DFT results

compound & space group & method & result \\
\hline
Al2Ba & P6/mmm & r2SCAN meta-GGA & unscreened Drude plasma energy 2.77 eV; minimum unscreened plasma energy over polarizations 1.58 eV; position of the lowest plasmon resonance 1.82 eV; photon-energy span of the clear window above the plasmon 0.00 eV; solar absorptance at zero transmittance 53 %; VLT (10 nm film) 41 % \\
SnAg2Sr2 & C2/c & r2SCAN meta-GGA & unscreened Drude plasma energy 1.64 eV; minimum unscreened plasma energy over polarizations 1.27 eV; position of the lowest plasmon resonance 9.92 eV; Q_LSP (−ε′/ε″) at 633 nm 0.25; solar absorptance at zero transmittance 42 %; VLT (10 nm film) 30 % \\
PtLa6Se3S2 & C2/m & r2SCAN+rVV10 & unscreened Drude plasma energy 2.38 eV; minimum unscreened plasma energy over polarizations 1.55 eV; position of the lowest plasmon resonance 11.60 eV; Q_LSP (−ε′/ε″) at 633 nm 0.36; solar absorptance at zero transmittance 53 %; VLT (10 nm film) 75 % \\
RhNiBaAs2 & I-4m2 & r2SCAN meta-GGA & unscreened Drude plasma energy 4.32 eV; minimum unscreened plasma energy over polarizations 3.01 eV; position of the lowest plasmon resonance 13.01 eV; solar absorptance at zero transmittance 49 %; VLT (10 nm film) 45 %; spectral width of the indefinite-permittivity range 0.00 eV \\
In2Zn2Y & I4/mmm & r2SCAN meta-GGA & unscreened Drude plasma energy 4.65 eV; minimum unscreened plasma energy over polarizations 3.67 eV; position of the lowest plasmon resonance 12.48 eV; solar absorptance at zero transmittance 40 %; VLT (10 nm film) 15 %; spectral width of the indefinite-permittivity range 0.00 eV \\
Sn2GaTa5 & I4/mcm & r2SCAN meta-GGA & unscreened Drude plasma energy 3.15 eV; minimum unscreened plasma energy over polarizations 2.59 eV; position of the lowest plasmon resonance 19.50 eV; solar absorptance at zero transmittance 45 %; VLT (10 nm film) 23 %; spectral width of the indefinite-permittivity range 0.00 eV \\
NiFe3Ti4 & Pmmm & r2SCAN meta-GGA & unscreened Drude plasma energy 4.58 eV; minimum unscreened plasma energy over polarizations 4.20 eV; position of the lowest plasmon resonance 15.65 eV; solar absorptance at zero transmittance 44 %; VLT (10 nm film) 22 %; spectral width of the indefinite-permittivity range 0.00 eV \\
SnAu4Y & P6/mmm & r2SCAN meta-GGA & unscreened Drude plasma energy 5.63 eV; minimum unscreened plasma energy over polarizations 4.20 eV; position of the lowest plasmon resonance 11.43 eV; Q_LSP (−ε′/ε″) at 633 nm 0.95; solar absorptance at zero transmittance 27 %; VLT (10 nm film) 27 % \\